DFT results

CuGaZrSe3 [Cmcm] / DFT (r2SCAN) / E_form -0.9 eV/atom